First-principles data

Calculations on the (100) surface of Sc4GeS3 (space group I4/mmm) with r²SCAN yield an electron work function of 3.22 eV.
Calculations on tetragonal CoBa3O5 (space group No. 130) with HSE06 yield a theoretical bandgap of 2.16 eV.
With r²SCAN, we obtain for trigonal Sn3Yb9O2 (space group No. 164) a mass density of 9.73 g/cm3, a decomposition energy (negative if stable) of 23 meV per atom, a crystal binding energy relative to isolated atoms of 3.81 eV per atom and a DOS(EF) of 0.27 per eV per atom.
Calculations on orthorhombic Mn2SiB2 (space group No. 65) with r²SCAN yield a bulk modulus of 177 GPa.